Crystal  Space group  Functional  Result
Ca1 Co1 In4  No. 63  DFT (r2SCAN)  average Bader charge of Ca 1.36 e; average Bader charge of Co -0.50 e; average Bader charge of In -0.22 e
F6 Rh1 Tl1  No. 12  r²SCAN+rVV10  average Bader charge of Tl 1.93 e; average Bader charge of Rh 1.74 e; average Bader charge of F -0.61 e
Ba1 Br2 C1 N2 Sr1  No. 8  DFT (r2SCAN)  average Bader charge of Ba 1.58 e; average Bader charge of Sr 1.63 e; average Bader charge of C 1.69 e; average Bader charge of N -1.65 e; average Bader charge of Br -0.80 e
F4 Rb1 Y1  No. 63  DFT (r2SCAN)  average Bader charge of Rb 0.92 e; average Bader charge of Y 2.39 e; average Bader charge of F -0.83 e
Tl3CoCl5  I4/mcm  r²SCAN+U+rVV10  average Bader charge of Tl 0.76 e; average Bader charge of Co 1.21 e; average Bader charge of Cl -0.70 e
MgVTeO6  P-31c  DFT (r2SCAN)  average Bader charge of Mg 1.79 e; average Bader charge of V 2.20 e; average Bader charge of Te 3.42 e; average Bader charge of O -1.24 e
Bi2 La2 O7  No. 227  DFT (r2SCAN)  average Bader charge of La 2.19 e; average Bader charge of Bi 2.22 e; average Bader charge of O -1.26 e
Pd4 Sr5  No. 12  DFT (r2SCAN)  average Bader charge of Sr 1.23 e; average Bader charge of Pd -1.54 e